## NbPt12Al3 (space group P4/mmm), neutral Al vacancy (site 1 of 2), supercell size: 32 atoms
r2SCAN+SOC results
DOS within ~0.4 eV of EF: 0.550 states/eV per atom

## PtSbSe (space group P3m1), (11-20) surface, 11.7 Å film
HSE06 results
DOS within ~0.2 eV of EF: 0.177 states/eV per atom

## Sn8GeSi7 (space group P-4), In substituting for Sn (site 2 of 4), 1 in 16
HSE06 results
remark: doubtful: it includes the strain energy of another functional's geometry
substitutional energy: 0.42 eV

## SiO2 (silicon dioxide) (space group C2/m), substitutional Pd on the Si site (site 1 of 2), 1 out of 12
B3PW91 results
theoretical largest eigenvalue gap in the neighborhood of the Fermi level: 3.290 eV
theoretical E_gap (HOMO-LUMO): 2.248 eV
net spin magnetization integrated over the cell: 2 Bohr magnetons
largest local spin magnetic moment μ_spin: 0.807 Bohr magnetons
lab value: undoped SiO2 (amorphous, fused silica): band gap 9.0 eV (298 K)

## TiNi4Cu (space group F-43m)
PBEsol results
DOS within ~0.4 eV of EF: 0.743 states/eV per atom

## SrSc2FeO6 (space group R-3), Co substituting for Fe, 1 in 4
r²SCAN results
lattice parameter a: 5.644 Å
c-axis length: 13.94 Å
average distance from the dopant site to its 6 nearest neighbors: 2.014 Å
ΔV/V (per-atom volumes): -0.148 %

## Ba2SrBi2 (space group P-3m1)
r²SCAN results
hole effective mass (harmonic mean over directions): 0.226 m_0
modulus of rigidity (Hill average): 10.89 GPa
isotropic Young's modulus in the Voigt–Reuss–Hill (VRH) scheme: 28.67 GPa
C11: 42.12 GPa
C12: 23.75 GPa
C13: 17.12 GPa

## Hg2SrZnO4 (space group P2/m)
r²SCAN results
remark: doubtful
hole effective mass (harmonic mean over directions): 1.210 m_0

## TiRu5Al4 (space group P4/mmm)
PET-OMAD-S (machine-learned potential) results
bulk modulus B0: 205 GPa

## La3CoBi (space group I4/mcm), (100) surface, t_film = 11.2 Å
r²SCAN results
DOS within ~0.2 eV of EF: 0.730 states/eV per atom

## Sc2GeTe (space group R-3m), neutral Sc vacancy, relative to the pure elements, supercell of 28 atoms
r2SCAN+rVV10 results
formation energy: 4.49 eV

## BaAg3Sb2 (space group C2/m), (110) surface, 8.8 Å film
HSE06 results
DOS within ~0.2 eV of EF: 0.151 states/eV per atom

## Y5Ge3C (space group P63/mcm), substitutional Sn on the Ge site, 8.33% Sn doping
r²SCAN results
DOS within ~0.4 eV of EF: 0.453 states/eV per atom

## TiPd, (010) film, thickness: approx. 11 Å, indexing: ordered cell, substitution: Au for outermost Pd
PBEsol results
DOS within ~0.2 eV of EF: 1.338 states/eV per atom

## CsCl-type CaPd
r²SCAN results
mean atomic volume: 21.5 A^3/atom

## WPt5 (space group R32)
PET-MAD-S 1.6 (machine-learned potential) results
C44: 61.65 GPa
Poisson's ratio (Voigt–Reuss–Hill average): 0.365
aggregate compressional wave velocity VP: 4.213 km/s
polycrystalline shear wave velocity: 1.941 km/s
Debye temperature ΘD from the average sound velocity: 262.1 K

## NiAuIn4 (space group P4/mmm), neutral In vacancy, supercell size: 24 atoms
PBEsol results
DOS within ~0.4 eV of EF: 0.412 states/eV per atom

## Sc4AsTe3 (space group I4/mmm), substitutional P on the Te site (site 1 of 2), 1 out of 12
LDA results
DOS within ~0.4 eV of EF: 0.590 states/eV per atom

## Fe3Ga2, (10-11) film, film thickness ~8 Å
PBEsol results
lattice parameter a: 4.941 Å
lattice parameter b: 12.61 Å
mean distance to the closest neighbouring atom: 2.393 Å
height difference Δz between the highest and lowest atoms: 7.359 Å

## YIr2P2, (100) film, thickness: approx. 8 Å, indexing: ordered cell, substitution: Pt for outermost Ir
HSE06 results
DOS within ~0.2 eV of EF: 0.448 states/eV per atom

## beta-MoSi2 (space group P6222), Nb substituting for Si, 1 in 18
r2SCAN+SOC results
remark: doubtful: it includes the strain energy of another functional's geometry
substitutional energy: 2.23 eV

## Hf4GaAlN2 (space group P-6m2), neutral Ga-on-Al antisite, 32-atom cell, from the pure elements
vdW-DF2 results
remark: doubtful: it includes the strain energy of another functional's geometry
formation energy: 0.21 eV

## Mn3SiC (space group I4/mcm)
PBEsol+DMFT results
largest paramagnetic-state d-shell local moment at long times: 0.795 Bohr magnetons
largest unscreened (instantaneous) d-shell local moment: 2.071 Bohr magnetons
quasiparticle mass enhancement factor m*/mb: 2.165

## NbCuTe2 (space group P21/m), (001) surface, t_film = 13.8 Å
HISS results
theoretical band gap: 0.00 eV

## TaSn2S6 (space group C2/m), sheet, number of layers: 2
r²SCAN results
electron work function: 5.55 eV

## 3R-copper(I) gallium oxide, substitutional Mo on the Ga site, 25% Mo doping
PBEsol+DMFT results
largest paramagnetic-state d-shell local moment at long times: 2.760 Bohr magnetons
largest unscreened (instantaneous) d-shell local moment: 2.928 Bohr magnetons

## ordered TiW0.5Mo0.5Te4 (space group P-6m2), neutral antisite Te on the W sublattice, relative to the pure elements, supercell of 48 atoms
r2SCAN+SOC results
remark: doubtful: it includes the strain energy of another functional's geometry
formation energy: 2.66 eV

## V3Cu2 (space group Fmmm)
r²SCAN results
mean atomic volume: 12.6 A^3/atom

## Ba2ZnAsBi (space group P21/m)
SevenNet-0 (machine-learned potential) results
mean atomic volume: 37.6 A^3/atom

## Ti3Rh2Pt2 (space group C2/m), substitutional Zn on the Pt site, 1 out of 8
r2SCAN+rVV10 results
DOS within ~0.4 eV of EF: 0.763 states/eV per atom

## Sr3NiAl3Ge2 (space group P31m), neutral interstitial Al, relative to the pure elements, supercell of 27 atoms
MACE-MPA-0 (machine-learned potential) results
formation energy: 0.49 eV

## RhPt2Ni2Al5, (110) film, thickness: approx. 8 Å, indexing: ordered cell, substitution: Co for outermost Pt
PBEsol results
DOS within ~0.2 eV of EF: 0.463 states/eV per atom
spin polarization around the Fermi energy: -13.46 %
largest local spin magnetic moment μ_spin: 0.702 Bohr magnetons